DFT results

Calculations on dissolved Ti in IrO2 in P42/mnm (rich limits set by the pure elements or spontaneous vacancies, ignoring other compounds) with PBEsol on r²SCAN geometries (remark: the same calculation in r2SCAN missed its lab check; this route is in doubt) yield an equilibrium E<sub>a</sub> for Ir-vacancy-assisted diffusion from the ground-state site, Ir-rich of 7.57 eV and an equilibrium activation energy Q for diffusion via Ir vacancies in the O-rich limit, measured from its lowest-energy site of 4.92 eV.